Computed values

1. bare TiN(100), C atom (in C4H10N; bonded to 2 H, N and C; one of 2 alike) of the adsorbed product of the step Ta(NtBu)(NEt2)3 → Ta(NtBu)(NEt2)2* + NEt2*, coverage 0.86 per nm²: PBEsol ΔSCF on r²SCAN+rVV10 geometries (remark: its lab check passed, but had no case like this; the product may have lower forms; the hole is probably overscreened in this small cell) core-level C 1s binding energy (from the Fermi level, calibrated to one measured line) 286.24 eV
2. adsorbate-free Pd(111), C atom (in C5O5W; bonded to O and W, and to Pd of the surface; one of 3 alike) of reacted W(CO)6 (split into C5O5W (on Pd) and CO (on Pd)), coverage = 0.95/nm2: PBEsol ΔSCF on r²SCAN+rVV10 geometries (remark: its lab check passed, but had no case like this; other products may be lower) core-level C 1s binding energy (from the Fermi level, calibrated to one measured line) 285.55 eV
3. hydroxylated monoclinic HfO$_2$ ($\bar{1}$11) facet with 2.3 terminal OH and 2.3 μ-OH groups per nm², C atom (bonded to 3 H and N; one of 6 alike) of intact adsorbed Al(NMe2)3, coverage = 0.76/nm2: r²SCAN ΔSCF on r²SCAN+rVV10 geometries (remark: its lab check passed, but had no case like this) core-level C 1s binding energy (from the vacuum level of the adsorbate-free surface, calibrated to one measured line) 289.70 eV
4. a-Al$_2$O$_3$ with OH coverage of 7.2 nm⁻², C atom (bonded to 3 H and C) of intact adsorbed EtNH2, coverage = 0.90/nm2: PBEsol ΔSCF on r²SCAN+rVV10 geometries (remark: one small patch, and a learned potential made the glass; the surface is metastable, as it has a lower form) core-level C 1s binding energy (from the vacuum level of the adsorbate-free surface, calibrated to one measured line) 291.01 eV
5. adsorbate-free Ta(110), C atom (in C5O5W; bonded to O and W; one of 2 alike) of reacted W(CO)6 (split into C5O5W (on Ta) and CO (on Ta)), coverage = 0.81/nm2: r²SCAN ΔSCF on r²SCAN+rVV10 geometries (remark: its lab check passed, but had no case like this; other products may be lower) core-level C 1s binding energy (from the Fermi level, calibrated to one measured line) 285.72 eV
6. Ru(0001) slab with H adatoms in threefold fcc sites at full monolayer coverage, C atom (in C12H31MoN4, which has no bond to the surface; bonded to 3 H and C; one of 6 alike) of reacted Mo(NtBu)2(NMe2)2 (turned into C12H31MoN4 (with H from the slab, with no bond to the surface)), coverage = 0.63/nm2: r²SCAN ΔSCF on r²SCAN+rVV10 geometries (remark: its lab check passed, but had no case like this; other products may be lower; the hole is probably overscreened in this small cell; a charge-transfer final state, so the main line may lie higher) core-level C 1s binding energy (from the Fermi level, calibrated to one measured line) 285.92 eV
7. hydroxylated β-Ga2O3(010), with 5.8 terminal OH and 5.8 bridging OH per nm², C atom (in C4H10GaO3; bonded to 2 H, C and Ga; C-C 1.54 Å, C-Ga 1.97 Å) of the adsorbed product of the step O-GaEt2* + O3 → O-GaEt(CH2CH2-OOOH)* (earlier: GaEt3 binds at O-H and loses Et as C2H6), coverage 0.73 per nm²: PBEsol ΔSCF on r²SCAN+rVV10 geometries (remark: its lab check passed, but had no case like this; the product may have lower forms) core-level C 1s binding energy (from the vacuum level of the adsorbate-free surface, calibrated to one measured line) 288.59 eV
8. α-cristobalite SiO2(101) with 2.4 OSiMe3 and 2.4 OH per nm², C atom (in COS; bonded to O and S, and to C of the surface) of reacted COS (turned into C2H3OS (with CH3 from the slab, on Si)), coverage 0.61 per nm²: HSE06 ΔSCF on r²SCAN+rVV10 geometries (remark: its lab check passed, but had no case like this; one of several forms of this termination; other products may be lower; less sure, as electrons probably drifted into a level that the hole pulls down) core-level C 1s binding energy (from the vacuum level of the adsorbate-free surface, calibrated to one measured line) 292.85 eV
9. bare β-Si3N4(0001), C atom (in CH3; bonded to 3 H, and to Si of the surface) of the adsorbed product of the step AlMe2(OiPr) → AlMe(OiPr)* + Me*, coverage 0.67 per nm²: PBEsol ΔSCF on r²SCAN+rVV10 geometries (remark: its lab check passed, but had no case like this; the surface is metastable, as it has a lower form; the product may have lower forms) core-level C 1s binding energy (from the vacuum level of the adsorbate-free surface, calibrated to one measured line) 289.07 eV
10. adsorbate-free Mo(110), C atom (bonded to H and 2 C, and to 2 Mo of the surface; one of 3 alike) of intact adsorbed HfCp(NMe2)3, coverage = 0.89/nm2: r²SCAN ΔSCF on r²SCAN+rVV10 geometries (remark: its lab check passed, but had no case like this; partly dissociated, with a bond stretched by over 18%) core-level C 1s binding energy (from the Fermi level, calibrated to one measured line) 284.11 eV
11. clean NiSi(010) surface (indexed in Pnma with b as the shortest axis), C atom (bonded to 3 H and Si; one of 6 alike) of intact adsorbed SiMe3(NHSiMe3), coverage = 0.44/nm2: r²SCAN ΔSCF on r²SCAN+rVV10 geometries (remark: its lab check passed, but had no case like this; the thin slab distorts; the surface is metastable, as it has a lower form; at best metastable, as a reacted form is lower) core-level C 1s binding energy (from the Fermi level, calibrated to one measured line) 284.09 eV
12. adsorbate-free W(110), C atom (bonded to 3 H and Ga) of intact adsorbed GaMe3, coverage = 0.88/nm2: PBEsol ΔSCF on r²SCAN+rVV10 geometries (remark: its lab check passed, but had no case like this; at best metastable, as a reacted form is lower) core-level C 1s binding energy (from the Fermi level, calibrated to one measured line) 283.42 eV